Computed values

## Y3LuO8 [Cm]
AM05 results
remark: doubtful: it includes the strain energy of another functional's geometry
E_mix (ref. YO2 and LuO2, both C2/m): 1.434 meV per atom